compound  symmetry  system  method  result
calcium rhodium boride (Ca₂Rh₅B₄)  Fmmm  r2SCAN structure, axes a < b < c  LAK  product ρλ of resistivity and mean free path (constant mean free path, along a) 18.3 ×10⁻¹⁶ Ω m²; product ρλ of resistivity and mean free path (constant mean free path, along b) 20.0 ×10⁻¹⁶ Ω m²; product ρλ of resistivity and mean free path (constant mean free path, along c) 16.0 ×10⁻¹⁶ Ω m²; product ρλ of resistivity and mean free path (constant mean free path, from the conductivity's mean over directions) 18.0 ×10⁻¹⁶ Ω m²
SrHg2  Imma  r2SCAN structure, axes a < b < c  PBEsol  product ρλ of resistivity and mean free path (constant mean free path, along a) 16.6 ×10⁻¹⁶ Ω m²; product ρλ of resistivity and mean free path (constant mean free path, along b) 16.8 ×10⁻¹⁶ Ω m²; product ρλ of resistivity and mean free path (constant mean free path, along c) 18.2 ×10⁻¹⁶ Ω m²; product ρλ of resistivity and mean free path (constant mean free path, from the conductivity's mean over directions) 17.2 ×10⁻¹⁶ Ω m²
B32 LiGa  -  r2SCAN structure  r2SCAN  product ρλ of resistivity and mean free path (constant mean free path) 78.9 ×10⁻¹⁶ Ω m²
LiPdH  P4/mmm  r2SCAN structure  HSE06  product ρλ of resistivity and mean free path (constant mean free path, along a) 15.3 ×10⁻¹⁶ Ω m²; product ρλ of resistivity and mean free path (constant mean free path, along c) 15.4 ×10⁻¹⁶ Ω m²; product ρλ of resistivity and mean free path (constant mean free path, from the conductivity's mean over directions) 15.4 ×10⁻¹⁶ Ω m²
Zr₂SbP  P6₃/mmc  r2SCAN structure  HSE06  product ρλ of resistivity and mean free path (constant mean free path, along a) 36.2 ×10⁻¹⁶ Ω m²; product ρλ of resistivity and mean free path (constant mean free path, along c) 48.5 ×10⁻¹⁶ Ω m²; product ρλ of resistivity and mean free path (constant mean free path, from the conductivity's mean over directions) 39.6 ×10⁻¹⁶ Ω m²
intermetallic Rh₂Ga₉  P2₁/c  r2SCAN structure, axes b < a < c  LAK  product ρλ of resistivity and mean free path (constant mean free path, from the conductivity's mean over directions) 28.2 ×10⁻¹⁶ Ω m²
Ti2Ni-type Hf₂Co  -  r2SCAN structure  HSE06  product ρλ of resistivity and mean free path (constant mean free path) 22.3 ×10⁻¹⁶ Ω m²
CsHg2  Imma  r2SCAN structure, axes a < b < c  LAK  product ρλ of resistivity and mean free path (constant mean free path, along a) 22.9 ×10⁻¹⁶ Ω m²; product ρλ of resistivity and mean free path (constant mean free path, along b) 29.7 ×10⁻¹⁶ Ω m²; product ρλ of resistivity and mean free path (constant mean free path, along c) 33.4 ×10⁻¹⁶ Ω m²; product ρλ of resistivity and mean free path (constant mean free path, from the conductivity's mean over directions) 28.0 ×10⁻¹⁶ Ω m²
calcium copper phosphide (CaCu₂P₂)  I4/mmm  r2SCAN structure  PBEsol  product ρλ of resistivity and mean free path (constant mean free path, along a) 27.0 ×10⁻¹⁶ Ω m²; product ρλ of resistivity and mean free path (constant mean free path, along c) 17.7 ×10⁻¹⁶ Ω m²; product ρλ of resistivity and mean free path (constant mean free path, from the conductivity's mean over directions) 23.0 ×10⁻¹⁶ Ω m²
pyrite-type SiP2  Pa-3  r2SCAN structure  HSE06  product ρλ of resistivity and mean free path (constant mean free path) 61.6 ×10⁻¹⁶ Ω m²
Sc3MgRu2  P4/mmm  r2SCAN structure  LAK  product ρλ of resistivity and mean free path (constant mean free path, along a) 12.8 ×10⁻¹⁶ Ω m²; product ρλ of resistivity and mean free path (constant mean free path, along c) 12.5 ×10⁻¹⁶ Ω m²; product ρλ of resistivity and mean free path (constant mean free path, from the conductivity's mean over directions) 12.7 ×10⁻¹⁶ Ω m²
platinum copper boride (Pt₉Cu₃B₅)  P6̄2m  r2SCAN structure  r2SCAN  product ρλ of resistivity and mean free path (constant mean free path, along a) 59.6 ×10⁻¹⁶ Ω m²; product ρλ of resistivity and mean free path (constant mean free path, along c) 11.5 ×10⁻¹⁶ Ω m²; product ρλ of resistivity and mean free path (constant mean free path, from the conductivity's mean over directions) 24.9 ×10⁻¹⁶ Ω m²